Computed values

crystal & space group & system & theory & remark & result \\
\hline
magnesium chromium nitride (Mg$_3$CrN$_4$) & #31 & - & HSE06 hybrid DFT & - & clamped-ion dielectric permittivity ε(∞) 5.11; index of refraction (n) 2.26; birefringence 0.081; reflectivity below the band gap 0.149; electronic dipole polarizability 13.2 Å³ per formula unit \\
lanthanum fluorosulfide & #194 & T = 300 K & r2SCAN meta-GGA & - & frequency ω at which the normalized cumulative κ$_L$ reaches 50% 83 cm⁻¹; frequency ω at which the normalized cumulative κ$_L$ reaches 90% 168 cm⁻¹ \\
sodium palladium sulfide (Na$_2$PdS$_2$) & #36 & - & r2SCAN meta-GGA & - & electron–LO-phonon coupling constant α$_e$ 1.97; conduction-band polaron binding energy 54 meV; electron polaron effective mass 1.2 m0; α$_h$ 2.39; E$_{bind}$ of the hole polaron 66 meV; m$_{pol}$ (holes) 2.9 m0 \\
K2NiF4-type calcium orthogermanate & - & - & r2SCAN meta-GGA & - & wavenumber of the most intense infrared band 310 cm⁻¹; IR intensity of the most intense mode 1517 km/mol; ΣI_IR 5524 km/mol; maximum polar LO phonon wavenumber 808 cm⁻¹ \\
intermetallic Sr$_2$IrPt$_3$Al$_4$ & #115 & - & r2SCAN meta-GGA & - & λ 0.33; percentage of the electron-phonon coupling constant λ from the three lowest branches 33 %; SC transition temperature (Tc) 0.00 K; T$_c$^aniso 0.00 K; Sommerfeld constant γ including the electron-phonon factor (1 + λ) 13 mJ/(K² mol of formula units); total DOS at the Fermi level (both spins) 0.41 per eV per atom \\
mullite-type GdMn$_2$O$_5$ & - & - & r2SCAN+U and HSE06 & - & wavenumber of the most intense infrared band 435 cm⁻¹; IR intensity of the most intense mode 1713 km/mol; ΣI_IR 6995 km/mol; maximum polar LO phonon wavenumber 725 cm⁻¹ \\
Zn$_2$GeSiP$_4$ & #82 & - & r2SCAN meta-GGA & signs depend on the cell's orientation & Pockels tensor component r$_{63}$ -2.47 pm/V; Pockels tensor component r$_{41}$ -2.45 pm/V; Pockels tensor component r$_{51}$ 0.24 pm/V; Pockels tensor component r$_{13}$ 0.20 pm/V \\
MoNiP2 & P63/mmc & - & r2SCAN meta-GGA & - & dω/dP of the highest-frequency phonon 2.8 cm-1/GPa; γ$_i$ of the highest-frequency mode 1.41; minimum phonon Gruneisen parameter with a low-frequency cutoff of 50 cm-1 1.36; B$_0$ 198 GPa \\
Sn$_5$TeSe$_4$ & #12 & electrons in the conduction band & r2SCAN + SOC & The undoped crystal's own electrons and holes change the coefficient by 10 μV/K or more up to 10¹⁸ per cm³ at 300 K, up to 10¹⁹ at 600 K and up to 10²⁰ at 900 K, and the second set's often at heavier doping and lower temperature too. Those values hang on the gap, and on giving electrons and holes the same relaxation time. r2SCAN usually makes a gap too narrow. HSE06 gives these bands a gap of 0.14 eV & 300 K Seebeck coefficient when doped to 1e+18 carriers per cubic centimeter -257 μV/K; 300 K Seebeck coefficient when doped to 1e+19 carriers per cubic centimeter -272 μV/K; 300 K Seebeck coefficient when doped to 1e+20 carriers per cubic centimeter -104 μV/K; 300 K Seebeck coefficient when doped to 1e+21 carriers per cubic centimeter -28 μV/K \\
CrMoSe$_2$S$_2$ & #187 & - & r2SCAN+rVV10 & - & net magnetic moment μ 0.0 μB per atom \\
germanium telluride & #62 & holes & r2SCAN + SOC & The undoped crystal's own electrons and holes change the coefficient by 10 μV/K or more up to 10¹⁹ per cm³ at 600 K and up to 10²⁰ at 900 K, and the second set's often at heavier doping and lower temperature too. Those values, of which some even have their sign reversed, hang on the gap, and on giving electrons and holes the same relaxation time. r2SCAN usually makes a gap too narrow. HSE06 gives these bands a gap of 0.48 eV & 900 K Seebeck coefficient when doped to 1e+18 carriers per cubic centimeter -43 μV/K; 900 K Seebeck coefficient when doped to 1e+19 carriers per cubic centimeter 53 μV/K; 900 K Seebeck coefficient when doped to 1e+20 carriers per cubic centimeter 195 μV/K; 900 K Seebeck coefficient when doped to 1e+21 carriers per cubic centimeter 83 μV/K \\
lanthanum scandium gallium oxide (La$_2$ScGaO$_6$) & #14 & T = 300 K & r2SCAN meta-GGA & - & lattice thermal conductivity κ$_L$ of an individual 100 nm crystallite along the a axis 3.2 W m-1 K-1; single-grain lattice thermal conductivity κ$_l$ (b axis, 100 nm grain) 2.7 W m-1 K-1; intragrain lattice thermal conductivity along c for a grain size of 100 nm 3.1 W m-1 K-1 \\
barium gold selenide (Ba$_2$AuSe) & #59 & - & r2SCAN+rVV10 & without LO-TO splitting & highest phonon wavenumber at q = 0 (without LO–TO splitting) 124 cm⁻¹ \\
BiScO4 & Cmmm & electrons & r2SCAN + SOC & The undoped crystal's own electrons and holes change the coefficient by 10 μV/K or more up to 10¹⁸ per cm³ at 900 K, and the second set's often at heavier doping and lower temperature too. Those values hang on the gap, and on giving electrons and holes the same relaxation time. r2SCAN usually makes a gap too narrow. HSE06 gives these bands a gap of 1.80 eV & maximum S²σ/τ at 300 K 2.1 ×10¹⁰ W/(m K² s); maximum S²σ/τ at 600 K 7.8 ×10¹⁰ W/(m K² s); maximum S²σ/τ at 900 K 17 ×10¹⁰ W/(m K² s) \\
Ag$_2$HgSnTeS$_3$ & #8 & - & r2SCAN + SOC & The undoped crystal's own electrons and holes change the coefficient by 10 μV/K or more up to 10¹⁹ per cm³ at 300 K, up to 10²⁰ at 600 K and up to 10²⁰ at 900 K, and the second set's often at heavier doping and lower temperature too. Those values, of which some even have their sign reversed, hang on the gap, and on giving electrons and holes the same relaxation time. r2SCAN usually makes a gap too narrow. HSE06 gives these bands a gap of 0.66 eV & intrinsic electrical conductivity in the most conductive direction divided by the relaxation time at 300 K 0.19 ×10¹⁸ per Ω m s; intrinsic electrical conductivity in the most conductive direction divided by the relaxation time at 600 K 1.4 ×10¹⁸ per Ω m s; intrinsic electrical conductivity in the most conductive direction divided by the relaxation time at 900 K 3.3 ×10¹⁸ per Ω m s; σ$_2$/τ (undoped, 300 K) 0.13 ×10¹⁸ per Ω m s; σ$_2$/τ (undoped, 600 K) 1.0 ×10¹⁸ per Ω m s; σ$_2$/τ (undoped, 900 K) 2.4 ×10¹⁸ per Ω m s \\
yttrium sesquicarbide & #220 & holes & HSE06 + SOC & - & maximum S²σ/τ at 300 K 6.2 ×10¹⁰ W/(m K² s); maximum S²σ/τ at 600 K 7.7 ×10¹⁰ W/(m K² s); maximum S²σ/τ at 900 K 4.4 ×10¹⁰ W/(m K² s) \\